Compound & Functional & Remark & RMS deviation of the O vacancy filling reaction energy from its site average (source ½F2, q = 0 unfilled and +1 filled, electron chemical potential at the CBM) [eV] & RMS deviation of the O vacancy filling reaction energy from its site average (source ½F2, q = +2 unfilled and +1 filled, electron chemical potential at the CBM) [eV] \\
\hline
amorphous InGaZnO4 with one O atom replaced by F & DD-PBE0 & a learned potential made the glass; not checked against measurements & 0.42 & 0.47 \\